Compound & Space group & Case & Theory & Magnetic moment per atom [μB per atom] \\
\hline
ErIrSi3 & I4mm & +1.6% uniaxial strain along [001] & MGGAC & 0.53 \\
trigonal Mn₂Ga₂Si & P3̄m1, no. 164 & biaxially strained by -1% in the (0001) plane & MGGAC & 0.93 \\